When an arsenic-on-sulfur substitution in TlGaSSe in P-6m2, No. 187 (1 in 8) is calculated with DFT-LDA (remark: doubtful), the net spin moment of the cell is 0.215 μB and the largest spin moment on one atom is 0.035 μB.